DFT results

Ga2Al4Sb3As3 [Cm] by MACE-MPA-0 (machine-learned potential) -> E_form -0.26 eV atom⁻¹
Sn4P5 [C2/m] by r2SCAN (remark: doubtful: it includes the strain energy of another functional's geometry) -> E_form 0.18 eV atom⁻¹
CrTiCl5 [Immm] by r2SCAN+rVV10 -> density of states within about 0.2 eV of the Fermi energy 0.438 states/eV per atom, near-EF spin polarization 100 %, highest spin moment of any atom 3.645 μ_B
ZrCo2Ge3 [I4/mmm] by PET-OMat-S (machine-learned potential) -> volume 15.6 Å³ per atom
BiGaSO6 [P312] by PET-OMAD-S+D3(BJ) (machine-learned potential) -> bulk modulus B 166 GPa
Y5Ge3 [P6_3/mcm], under 6 GPa by PET-OMat-S (machine-learned potential) -> volume 23.4 Å³ per atom
Pb3CdSe4 [R-3m] by r2SCAN+rVV10 -> E_form -0.67 eV atom⁻¹
Gd3Pt2AuIn3 [P-62m] by v2-sregTM -> density of states within about 0.2 eV of the Fermi energy 0.564 states/eV per atom, near-EF spin polarization -14.08 %, highest spin moment of any atom 6.841 μ_B
CdHgZn2S4 [Ama2] by PBE0-1/3 (remark: doubtful: it includes the strain energy of another functional's geometry) -> relative energy vs. I-4 ordering 13.03 meV/atom
TaNbAu8Ag2 [P4/mmm] by r2SCAN -> a 2.916 Å, unit cell dimension c 24.64 Å, ρ_calc 16.36 g/cm³, mean nearest-neighbour (NN) spacing 2.884 Å, shortest Ta nearest-neighbour distance 2.863 Å, maximum first-shell bond length around tantalum 2.916 Å
HfPtS4 [C2/m] by rSCAN -> calculated direct gap Eg,dir 1.063 eV
Ta3Pd2 [I4/mmm] by PBEsol -> volume 16.4 Å³ per atom